With HSE06 hybrid DFT, we obtain for NaBa2Fe2N3 (C2/c) a calculated smallest direct gap of 1.632 eV and a largest spin moment on one atom of 3.099 μB.
With r2SCAN meta-GGA, we obtain for BaSrHf2O6 (I-42m) a calculated smallest direct gap of 4.460 eV.